First-principles data

the reaction CH3CH(CH3)CHC(CH3)CH3* → CH3C(CH3)CHC(CH3)CH3* + H* on Ru(10-11)
functional: RPBE//rev-vdW-DF2
remark: not checked against measurements
energy change of the surface reaction, each species adsorbed on its own: -0.04 eV